Simulation summary

Task: estimate the rev-vdW-DF2 result for CH3C(O)CHC(CH2)O* → CH2C(O)CHC(CH2)O* + H* on Ru(10-11).
Answer: C-H distance in the transition state (breaking bond) 1.43 Å, magnitude of the transition state's imaginary frequency (rigid slab) 786 cm-1, net Bader charge on the adsorbate in the transition state -1.11 e and zero-point correction to the forward barrier -0.13 eV